| formula | space group | system | method | share of the heat-carrying phonons' scattering that is by four-phonon collisions at 300 K by the Boltzmann equation in PBEsol [%] | free path beyond which half of the heat is carried at 300 K by the Boltzmann equation in PBEsol [nm] |
|---|---|---|---|---|---|
| marcasite-type OsP2 | - | temperature: 300 | GGA-PBEsol | 1 | 180.5 |
| ScTaO4 | I-4m2 | temperature: 300 | GGA-PBEsol | 10 | 31.2 |
| orthorhombic O2 Pd1 | Pnnm, No. 58 | temperature: 300 | GGA-PBEsol | 3 | 112.8 |
| zircon-type TaBO4 | - | temperature: 300, grain: 20 | GGA-PBEsol | 2 | 197.0 |